TlLaTiS₄ [No. 11]
functional: r²SCAN+rVV10
average Bader volume of Tl: 31.2 Å³
average Bader volume of La: 21.2 Å³
average Bader volume of Ti: 9.8 Å³
average Bader volume of S: 30.9 Å³

CaNi₁₂B₆ [No. 166]
functional: DFT (r2SCAN)
3d orbital population per Ni atom (occupied states): 8.8
centre of gravity of the occupied Ni 3d states with respect to the Fermi energy: -2.44 eV
2p orbital population per B atom (occupied states): 2.8
centre of gravity of the occupied B 2p states with respect to the Fermi energy: -4.61 eV

RbKPtC₂ [No. 156]
functional: hybrid DFT (HSE06)
calculated bandgap energy: 1.7 eV

Y₃MgPd₄ [No. 123]
functional: DFT (r2SCAN)
imaginary part of the dielectric constant due to interband transitions at 0.5 eV: 75
imaginary part of the dielectric constant due to interband transitions at 0.75 eV: 44
imaginary part of the dielectric constant due to interband transitions at 1 eV: 28
imaginary part of the dielectric constant due to interband transitions at 1.25 eV: 22
imaginary part of the dielectric constant due to interband transitions at 1.5 eV: 13
imaginary part of the dielectric constant due to interband transitions at 2 eV: 5.6

Sc₂HfIr₃ [No. 123]
functional: DFT (r2SCAN)
elastic constant C11: 303 GPa
elastic constant C12: 96.4 GPa
elastic constant C13: 139 GPa
elastic constant C33: 275 GPa
elastic constant C44: 83.7 GPa
elastic constant C66: 75.5 GPa

Sc₄Rh₂Zn [No. 166]
functional: DFT (r2SCAN)
Drude plasma energy ħΩ_p: 3.74 eV
√⟨v_F²⟩: 3.85 ×10⁵ m/s
product of electrical resistivity ρ and carrier mean free path λ: 14.1 ×10⁻¹⁶ Ω m²
ωp,min: 3.60 eV
highest plasma frequency ωp in any direction: 3.81 eV
ρλ along the most favorable axis: 13.7 ×10⁻¹⁶ Ω m²

IrPd₈Pt₂ [No. 12]
functional: DFT (r2SCAN)
density of states at the Fermi level: 1.35 per eV per atom

RbMnSb [No. 129]
functional: r²SCAN+rVV10
separation of the two highest valence bands in the VBM spin channel: 0.00 eV